First-principles data

Task: estimate the PET-OMAD-S (machine-learned potential) result for ordered Ta1.5Nb1.5Ge (R32, no. 155) (-1.5% uniaxial strain parallel to [0001]).
Answer: E(ε) − E(0) 1.826 meV/atom and uniaxial normal stress (compression negative) -2.356 GPa

Task: estimate the r2SCAN result for Si3Ge2Sn (Imm2) (+1.2% biaxial strain in the (001) plane).
Answer: E(ε) − E(0) 2.768 meV/atom and avg. in-plane stress (+ = tension) 1.650 GPa

Task: estimate the PET-MAD-S 1.6 (machine-learned potential) result for Cd4TeSSe2 (P3m1, no. 156) ((0001) biaxial strain, ε = +1.5%).
Answer: E(ε) − E(0) 3.090 meV/atom and avg. in-plane stress (+ = tension) 1.101 GPa

Q: What does SevenNet-0 (machine-learned potential) give for ordered TaGa0.5Al0.5 (Pmmm, no. 47) ((001) biaxial strain, ε = -0.75%) (remark: doubtful: it relaxed to a cell whose proportions differ from the given one's by over 8%)?
A: The E(ε) − E(0) is 0.617 meV/atom and the avg. in-plane stress (+ = tension) is -0.750 GPa.

Task: estimate the PBEsol result for W3Mo2N5 (Amm2) (+1.6% biaxial strain in the (100) plane) (remark: doubtful).
Answer: E(ε) − E(0) 10.25 meV/atom

Q: What does GFN1-xTB (tight binding) give for h-BN (P63/mmc) (+1.8% shear strain between [1-100] and [11-20])?
A: The E(ε) − E(0) is 2.797 meV/atom and the shear component of the stress tensor is 5.432 GPa.

Q: What does Stillinger-Weber (force field) give for CdHgSeTe (Pmm2) (+3.6% shear strain between [001] and [010])?
A: The E(ε) − E(0) is 3.002 meV/atom and the shear component of the stress tensor is 0.816 GPa.

Q: What does LAK give for HgCd2S2Se (P3m1, no. 156) ((0001) biaxial strain, ε = -0.8%)?
A: The E(ε) − E(0) is 1.097 meV/atom and the avg. in-plane stress (+ = tension) is -0.743 GPa.

Task: estimate the PET-MAD-S 1.6 (machine-learned potential) result for ordered Sc0.6Al0.4N (C2/m, no. 12) ((100) biaxial strain, ε = -4.5%).
Answer: E(ε) − E(0) 70.72 meV/atom and avg. in-plane stress (+ = tension) -26.81 GPa

Task: estimate the non-SCC DFTB (tight binding) result for alpha-quartz silica ((0001) biaxial strain, ε = +1%).
Answer: E(ε) − E(0) 0.572 meV/atom and avg. in-plane stress (+ = tension) 0.730 GPa

Task: estimate the PBE result for niningerite (magnesium sulfide) ((001) biaxial strain, ε = +3%).
Answer: E(ε) − E(0) 13.86 meV/atom and avg. in-plane stress (+ = tension) 3.863 GPa

Q: What does PBEsol give for Si2GeO6 (C222) (+1% biaxial strain in the (010) plane)?
A: The E(ε) − E(0) is 1.525 meV/atom and the avg. in-plane stress (+ = tension) is 1.764 GPa.

Q: What does PBEsol give for a 2D form of indium monosulfide (uniaxial strain of +2.4% parallel to the shortest primitive vector)?
A: The E(ε) − E(0) is 3.105 meV/atom and the uniaxial stress (tension positive) is 1.338 N/m.

Task: estimate the MACE-MPA-0 (machine-learned potential) result for Cd3SeTe2 (Cm, no. 8) (-0.5% uniaxial strain parallel to [001]).
Answer: E(ε) − E(0) 0.053 meV/atom and uniaxial normal stress (compression negative) -0.098 GPa

Q: What does GFN1-xTB (tight binding) give for ordered W0.875Mo0.125 (C2/m, no. 12) (under uniaxial strain of +1.6% in the [010] direction, other dimensions fixed)?
A: The E(ε) − E(0) is 5.635 meV/atom and the uniaxial normal stress (compression negative) is 6.465 GPa.

Q: What does PET-MAD-S 1.6 (machine-learned potential) give for Tl3VSe4 (I-43m, no. 217) ((001) biaxial strain, ε = -3%)?
A: The E(ε) − E(0) is 9.103 meV/atom and the avg. in-plane stress (+ = tension) is -1.661 GPa.

Q: What does r2SCAN give for w-boron arsenide ((0001) biaxial strain, ε = -2.4%)?
A: The E(ε) − E(0) is 21.20 meV/atom and the avg. in-plane stress (+ = tension) is -10.72 GPa.

Task: estimate the PBE result for a sheet of PtSe2 (+1.2% biaxial strain in its plane).
Answer: E(ε) − E(0) 3.233 meV/atom and average in-plane stress (tensile positive) 1.067 N/m

Task: estimate the SevenNet-0 (machine-learned potential) result for WTiV2O8 (Pm, no. 6) (shear strain of +1.8% between the [010] and [001] directions).
Answer: E(ε) − E(0) 0.376 meV/atom and shear component of the stress tensor 0.707 GPa

Q: What does SevenNet-l3i5 (machine-learned potential) give for Ti3Nb3Al2C4 (P-3m1) (+1.5% biaxial strain in the (10-10) plane)?
A: The E(ε) − E(0) is 5.941 meV/atom and the avg. in-plane stress (+ = tension) is 4.735 GPa.

Task: estimate the LDA result for GeY2Sb2Te7 (P3m1, no. 156) ((0001) biaxial strain, ε = +3%).
Answer: E(ε) − E(0) 13.10 meV/atom and avg. in-plane stress (+ = tension) 2.202 GPa

Task: estimate the SevenNet-l3i5+D3(BJ) (machine-learned potential) result for ordered In0.5Sc0.5N (P-4m2, no. 115) (+1% biaxial (001) strain at constant perpendicular cell length).
Answer: E(ε) − E(0) 2.577 meV/atom and avg. in-plane stress (+ = tension) 2.735 GPa

Task: estimate the GFN1-xTB (tight binding) result for WMoS3Se (P3m1, no. 156) ((0001) biaxial strain, ε = -0.8%) (remark: doubtful: it relaxed to a cell whose proportions differ from the given one's by over 8%).
Answer: E(ε) − E(0) 1.483 meV/atom and avg. in-plane stress (+ = tension) -1.692 GPa

Q: What does PET-OMat-S (machine-learned potential) give for K3Au3Sb2 (R-3m, no. 166) (-1.5% uniaxial strain parallel to [0001])?
A: The E(ε) − E(0) is 0.665 meV/atom and the uniaxial normal stress (compression negative) is -0.445 GPa.

Q: What does HSEsol give for InGaO3 (Cm, no. 8) (-2% uniaxial strain parallel to [010]) (remark: doubtful: it includes the strain energy of another functional's geometry)?
A: The E(ε) − E(0) is 0.102 meV/atom.

Task: estimate the PET-MAD-S 1.6 (machine-learned potential) result for zinc-blende Si0.5Ge0.5 (+1.6% biaxial (001) strain at constant perpendicular cell length).
Answer: E(ε) − E(0) 6.089 meV/atom and avg. in-plane stress (+ = tension) 2.721 GPa

Q: What does PET-MAD-S 1.6 (machine-learned potential) give for ScInGaN3 (P3m1) (+0.75% uniaxial strain along [1-100])?
A: The E(ε) − E(0) is 0.385 meV/atom and the uniaxial normal stress (compression negative) is 1.254 GPa.

Q: What does SevenNet-0 (machine-learned potential) give for Hf2N2O (C2/c) (-3% biaxial strain in the (001) plane, other dimensions held)?
A: The E(ε) − E(0) is 36.11 meV/atom and the avg. in-plane stress (+ = tension) is -16.26 GPa.

Q: What does rSCAN give for fluorite magnesium fluoride (Fm-3m, no. 225) (-1% uniaxial strain parallel to [110])?
A: The E(ε) − E(0) is 0.178 meV/atom and the uniaxial normal stress (compression negative) is -0.517 GPa.

Task: estimate the PET-OMat-S (machine-learned potential) result for NiAs-type manganese selenide (+0.5% uniaxial strain parallel to [1-100]).
Answer: E(ε) − E(0) 0.112 meV/atom and uniaxial normal stress (compression negative) 0.359 GPa

Q: What does AM05 give for CaHfNi2C2 (P-4m2, no. 115) ((001) biaxial strain, ε = -2%) (remark: doubtful)?
A: The E(ε) − E(0) is 14.78 meV/atom.

Task: estimate the MACE-MPA-0 (machine-learned potential) result for FeCoAl2As2 (R-3m) (+2% biaxial strain in the (11-20) plane).
Answer: E(ε) − E(0) 4.221 meV/atom and avg. in-plane stress (+ = tension) 2.153 GPa